{"formula": "HfZrVN3", "sg": "No. 187", "xc": "GGA-PBEsol", "elastic tensor component C33 [GPa]": 552.2, "elastic tensor component C44 [GPa]": 100.2, "polycrystalline Poisson's ratio ν (Hill average)": 0.289, "longitudinal wave speed cL in a polycrystal [km/s]": 6.968, "transverse sound velocity vt of the polycrystalline aggregate [km/s]": 3.793, "Debye temperature derived from elastic moduli [K]": 574.7}
{"formula": "Hf4RhCu", "sg": "No. 123", "xc": "GGA-PBEsol", "elastic tensor component C33 [GPa]": 191.5, "elastic tensor component C44 [GPa]": 77.58, "free-carrier plasma energy averaged over all directions [eV]": 3.758, "Drude plasma frequency for light polarized in the basal plane [eV]": 4.153, "free-carrier plasma energy in the c direction [eV]": 2.804, "ρ × λ (directional average) [10⁻¹⁶ Ω m²]": 15.56}
{"formula": "Y2AgAl7", "sg": "No. 115", "xc": "GGA-PBEsol", "elastic tensor component C33 [GPa]": 141.2, "elastic tensor component C44 [GPa]": 21.56, "polycrystalline Poisson's ratio ν (Hill average)": 0.340, "longitudinal wave speed cL in a polycrystal [km/s]": 5.431, "transverse sound velocity vt of the polycrystalline aggregate [km/s]": 2.674, "Debye temperature derived from elastic moduli [K]": 333.1}
{"formula": "LaPdZnGe2", "sg": "I-4m2", "xc": "BEEF-vdW", "elastic tensor component C33 [GPa]": 139.5, "elastic tensor component C44 [GPa]": 44.71, "polycrystalline Poisson's ratio ν (Hill average)": 0.288, "longitudinal wave speed cL in a polycrystal [km/s]": 4.323, "transverse sound velocity vt of the polycrystalline aggregate [km/s]": 2.359, "Debye temperature derived from elastic moduli [K]": 288.4}